CdCr2GeO6 (R3) by PBEsol -> volume per atom 10 Å³/atom